DFT results

DFT-HSE06 gives Ra2Sr2SiGe (space group P-4m2) (remark: doubtful) a hole conductivity effective mass (directional harmonic mean) of 0.510 m0.
DFT-PBEsol predicts that LiScSeTe (space group R3m) (remark: without LO-TO splitting) has an ω_max(Γ) of 349 cm-1.
DFT-PBEsol predicts that Ti6TeS (space group Pm) has an enthalpy of formation of -0.63 eV per atom.
DFT-PBEsol predicts that PtLi (space group Pmmn) has an enthalpy of formation of -0.38 eV per atom.
DFT-r2SCAN gives PtAu2InBi (space group P3m1) an enthalpy of formation of -0.01 eV per atom.
HSE06+D3 gives C6H17BiN2O5 (space group P-1) a theoretical lowest direct bandgap of 2.784 eV and a hole conductivity effective mass (directional harmonic mean) of 6.771 m0.
DFT-r2SCAN gives InGa3As3Bi (space group R3m) an enthalpy of formation of -0.24 eV per atom.
DFT-PBEsol predicts that Mg2Ga (space group P-62c) (at 4 GPa) (remark: doubtful: the cell's symmetry or starting geometry may have kept it from a lower structure) has a density of states within about 0.4 eV of the Fermi energy of 0.339 states/eV per atom.
r2SCAN+D3(BJ) predicts that RuO4 (space group C2/c) (-1% biaxial strain in the (001) plane) has a volume per atom of 14.3 Å³ per atom.
PET-OMat-S+D3(BJ) (machine-learned potential) gives Mo3S4Se2 (space group Cm) (+3% biaxial strain in the (001) plane) a volume per atom of 18.6 Å³ per atom.
DFT-HSE06 gives CuGePS (space group R3m) (+3% shear strain between [0001] and [1-100]) (remark: doubtful) a theoretical lowest direct bandgap of 0.636 eV.
DFT-r2SCAN predicts that Ni2Ge3Si (space group Aem2) has a d_max from Ge to its first coordination shell of 3.124 Å.
DFT-r2SCAN predicts that AgBC4PN3 (space group R3m) has a volume per atom of 20.3 Å³ per atom.
optB86b-vdW gives Ru7Rh2Ni (space group P3m1) (remark: doubtful: it includes the strain energy of another functional's geometry) an enthalpy of formation of 0.02 eV per atom.
WC predicts that TaPt3 (space group Pm-3m) (+2% biaxial strain in the (110) plane, other dimensions held) has a theoretical bandgap of 0.00 eV.
SevenNet-l3i5 (machine-learned potential) gives Y2Mn3CrSi4 (space group P-4m2) a K_0 of 122 GPa.